Q: What does r2SCAN+rVV10 give for hexagonal strontium copper gold antimonide Sr2CuAuSb2 (#187)?
A: The bare plasma frequency ωpl is 0.57 eV, the r.m.s. Fermi speed is 4.53 ×10⁵ m/s, the ρ0 × λ is 931 ×10⁻¹⁶ Ω m², the minimum unscreened plasma frequency is 0.19 eV, the max. plasma freq. is 0.68 eV and the ρλ product along the best axis is 689 ×10⁻¹⁶ Ω m².

Task: estimate the r²SCAN result for hexagonal Mg-Co-In compound Mg6CoIn2 (#189).
Answer: bare plasma frequency ωpl 3.93 eV, r.m.s. Fermi speed 5.86 ×10⁵ m/s, ρ0 × λ 20.3 ×10⁻¹⁶ Ω m², minimum unscreened plasma frequency 3.79 eV, max. plasma freq. 4.18 eV and ρλ product along the best axis 18.7 ×10⁻¹⁶ Ω m²

Q: What does r²SCAN give for tetragonal Ca-Sc-Pt compound CaSc2Pt2 (#139)?
A: The bare plasma frequency ωpl is 3.42 eV, the r.m.s. Fermi speed is 3.87 ×10⁵ m/s, the ρ0 × λ is 18.1 ×10⁻¹⁶ Ω m², the minimum unscreened plasma frequency is 3.20 eV, the max. plasma freq. is 3.81 eV and the ρλ product along the best axis is 15.6 ×10⁻¹⁶ Ω m².

Task: estimate the r2SCAN+U result for NiPdO3 (Imm2).
Answer: bare plasma frequency ωpl 0.66 eV, r.m.s. Fermi speed 2.09 ×10⁵ m/s, ρ0 × λ 262 ×10⁻¹⁶ Ω m², minimum unscreened plasma frequency 0.31 eV, max. plasma freq. 1.05 eV and ρλ product along the best axis 112 ×10⁻¹⁶ Ω m²

Q: What does r²SCAN give for tetragonal Sc-Rh-Zn-Ga compound ScRh4ZnGa2 (#123)?
A: The bare plasma frequency ωpl is 3.81 eV, the r.m.s. Fermi speed is 6.24 ×10⁵ m/s, the ρ0 × λ is 24.5 ×10⁻¹⁶ Ω m², the minimum unscreened plasma frequency is 3.76 eV, the max. plasma freq. is 3.83 eV and the ρλ product along the best axis is 23.8 ×10⁻¹⁶ Ω m².

Q: What does r²SCAN give for Zr5MoN6 (C2/m)?
A: The bare plasma frequency ωpl is 5.39 eV, the r.m.s. Fermi speed is 5.68 ×10⁵ m/s, the ρ0 × λ is 10.2 ×10⁻¹⁶ Ω m², the minimum unscreened plasma frequency is 4.50 eV, the max. plasma freq. is 6.65 eV and the ρλ product along the best axis is 7.10 ×10⁻¹⁶ Ω m².

Q: What does r²SCAN give for tetragonal La-Ag-Al compound LaAgAl5 (#123)?
A: The bare plasma frequency ωpl is 5.16 eV, the r.m.s. Fermi speed is 7.70 ×10⁵ m/s, the ρ0 × λ is 15.6 ×10⁻¹⁶ Ω m², the minimum unscreened plasma frequency is 3.93 eV, the max. plasma freq. is 5.67 eV and the ρλ product along the best axis is 13.4 ×10⁻¹⁶ Ω m².

Task: estimate the r2SCAN+rVV10 result for monoclinic palladium rhodium telluride Pd5RhTe12 (#12).
Answer: bare plasma frequency ωpl 2.94 eV, r.m.s. Fermi speed 4.54 ×10⁵ m/s, ρ0 × λ 29.6 ×10⁻¹⁶ Ω m², minimum unscreened plasma frequency 2.66 eV, max. plasma freq. 3.19 eV and ρλ product along the best axis 26.8 ×10⁻¹⁶ Ω m²

Task: estimate the r²SCAN result for tetragonal magnesium molybdenum iridium boride Mg2MoIr5B2 (#127).
Answer: bare plasma frequency ωpl 3.67 eV, r.m.s. Fermi speed 5.71 ×10⁵ m/s, ρ0 × λ 21.7 ×10⁻¹⁶ Ω m², minimum unscreened plasma frequency 2.86 eV, max. plasma freq. 4.90 eV and ρλ product along the best axis 11.4 ×10⁻¹⁶ Ω m²

Q: What does r²SCAN give for tetragonal barium molybdenum iron phosphide BaMoFeP2 (#119)?
A: The bare plasma frequency ωpl is 2.47 eV, the r.m.s. Fermi speed is 3.56 ×10⁵ m/s, the ρ0 × λ is 30.6 ×10⁻¹⁶ Ω m², the minimum unscreened plasma frequency is 1.23 eV, the max. plasma freq. is 2.90 eV and the ρλ product along the best axis is 22.4 ×10⁻¹⁶ Ω m².

Q: What does r²SCAN give for tetragonal zirconium sulfide Zr5S4 (#87)?
A: The bare plasma frequency ωpl is 2.30 eV, the r.m.s. Fermi speed is 2.37 ×10⁵ m/s, the ρ0 × λ is 24.7 ×10⁻¹⁶ Ω m², the minimum unscreened plasma frequency is 2.24 eV, the max. plasma freq. is 2.34 eV and the ρλ product along the best axis is 24.2 ×10⁻¹⁶ Ω m².

Task: estimate the r²SCAN result for antiperovskite AgFe3N.
Answer: bare plasma frequency ωpl 3.16 eV, r.m.s. Fermi speed 2.94 ×10⁵ m/s, ρ0 × λ 16.9 ×10⁻¹⁶ Ω m² and degree of transport spin polarisation -2 %